Simulation summary

[PBEsol] Li4MnPd5 [P4/mmm] (remark: not the ground state; doubtful: two programs disagree under PBEsol): N(E) within ~0.2 eV of E_F = 0.328 states/eV per atom, maximum site-projected spin moment = 3.862 Bohr magnetons
[MS-PBEl] L12 Rh3V, (001) in-plane biaxial strain of -0.8% (remark: doubtful: the average over energy may be far from the value at the Fermi level itself, and can even change the other way): N(E) within ~0.2 eV of E_F = 0.503 states/eV per atom
[vdW-DF] Cu6Ir [C2/m]: N(E) within ~0.2 eV of E_F = 0.521 states/eV per atom
[PBEsol] RhLiSi2 [P4/nmm]: N(E) within ~0.2 eV of E_F = 0.270 states/eV per atom